formula	space group	case	functional	mean distance from S to 2 Ga neighbours (for the defect's S, 64-site cell, one k-point) [Å]
CuAu-I ordered InGaAs2	P-4m2, #115	S substituting for As next to an As vacancy, (001)-layered In/Ga ordering (the real material is mostly random), 0 charge state, C1 defect symmetry	RPBE at r2SCAN's lattice	2.439